PBE0-D3(BJ)//ωB97X-D3(BJ) gives the gas-phase reaction H2O + cyclo[OSiH2OSiH2OSiH2OSiH2] → HOSiH2OSiH2OSiH2OSiH2OH (second reactant: a molecular model of a siloxane ring of four Si; surface modeled: silica) (remark: not checked against measurements) a ΔH‡ (298 K, singlet path, vs. separated reactants) of 98.6 kJ/mol.
CCSD(T)//PBE0-D3(BJ) gives the gas-phase reaction Y(OiPr)3 → Y(OH)(OiPr)2 + propene (remark: not checked against measurements) a HTS − H_reactants at 298 K, single step of 281.1 kJ/mol.
r2SCAN-D4//PBE0-D3(BJ) gives the gas-phase reaction V(OEt)4 + NH3 → V(NH2)(OEt)3 + EtOH (remark: not checked against measurements; the saddle lies below the separated products; the barrier from the reactants' complex may be much higher) an enthalpy of activation, ΔH‡, at T = 298 K for a single step, with separated reactants as the zero of enthalpy of 44.9 kJ/mol.
rev-vdW-DF2//PBE0-D3(BJ) gives the gas-phase reaction Al(N(CH3)2)2(CH3O) → AlH(N(CH3)2)2 + HCHO (remark: the same calculation in ωB97M-V missed its lab check on main-group barriers; the saddle lies below the separated products) a transition-state enthalpy relative to reactants at 298 K, one step of 187.9 kJ/mol.
CCSD(T)//PBE0-D3(BJ) predicts that the gas-phase reaction MgEt2 → MgHEt + C2H4 (remark: not checked against measurements) has a HTS − H_reactants at 298 K, single step of 138.1 kJ/mol.
PBE0-D3(BJ) gives the gas-phase reaction GeCl4 + HF → GeFCl3 + HCl (remark: not checked against measurements; the barrier from the reactants' complex may be much higher) an enthalpy of activation, ΔH‡, at T = 298 K for a single step, with separated reactants as the zero of enthalpy of 107.9 kJ/mol and an entropy change from separated reactants to the transition state of one step (298 K, 1 bar) of -128 J/(mol K).
ωB97M-V//ωB97X-D3(BJ) gives the ligand-exchange pathway from BCl3 + SiH(CH3)3 to BHCl2 + SiCl(CH3)3 in the gas phase (remark: not checked against measurements) a ΔH‡ (298 K, singlet path, vs. separated reactants) of 57.1 kJ/mol.
CCSD(T)//ωB97X-D3(BJ) gives the reaction MoOCl3(g) + Si2H6(g) → MoO(SiH3)Cl2(g) + SiH3Cl(g) (remark: not checked against measurements; its basis overbinds saddles with such heavy atoms, so the barrier is probably too low) a H(TS) − H(separated reactants) at 298 K on the doublet (S = 1/2) surface of 87.5 kJ/mol.